Computed values

Within r2SCAN, Ag9Au2Sb [P4/mmm, no. 123] is found to have an occupation n_5p per Sb atom of 3.9 and a DOS-weighted average of E − E_F over occupied Sb 5p states of -3.54 eV.

Ag2BeSnSe4 [I-42m] was studied in r2SCAN+rVV10, where its density of states effective mass for electrons equals 0.083 m_e, its N_c at 300 K equals 6e+17 cm⁻³, its energy difference between the first and second conduction bands equals 1.78 eV, its hole effective mass equals 0.66 m_e, its m_h* (DOS) equals 1.7 m_e and its 300 K effective density of valence-band states N_V equals 5.4e+19 cm⁻³.

V4Mo3Ir [P4/mmm, no. 123] was studied in r2SCAN, where its volume-normalized absorption cross section of a small nanosphere in water (400–700 nm) equals 9.1 μm²/μm³ and its volume-normalized absorption cross section of a small nanosphere in water (700–1350 nm) equals 3.5 μm²/μm³.

Within r2SCAN, Mg2Pd3In3 [P63/mcm, no. 193] is found to have a minimum palladium–indium bond distance d_min of 2.70 Å and a minimum magnesium–palladium bond distance d_min of 2.77 Å.

YSc3O [P21/c] was studied in r2SCAN, where its occupation n_4d per Y atom equals 2.3, its DOS-weighted average of E − E_F over occupied Y 4d states equals -1.00 eV, its occupation n_3d per Sc atom equals 1.7, its DOS-weighted average of E − E_F over occupied Sc 3d states equals -1.25 eV, its occupation n_2p per O atom equals 5.0 and its DOS-weighted average of E − E_F over occupied O 2p states equals -6.20 eV.

Within r2SCAN+rVV10, SrY6OsBr12 [R-3, no. 148] is found to have a calculated electronic band gap E_g with SOC included of 0.00 eV.

La3ZnGa2 [P-3m1, no. 164] was studied in r2SCAN, where its ε_2^inter(0.5 eV) equals 41, its ε_2^inter(0.75 eV) equals 27, its ε_2^inter(1 eV) equals 39, its ε_2^inter(1.25 eV) equals 40, its ε_2^inter(1.5 eV) equals 36 and its ε_2^inter(2 eV) equals 26.

Within r2SCAN+rVV10, In4Se [I4/m] is found to have an E_form of -0.15 eV/atom.